[HSE] A15 Cr3Rh in Pm-3n, Lu substituting for Rh, 25% Lu: electronic DOS in a window of about ±0.4 eV centered on the Fermi energy = 0.817 states/eV per atom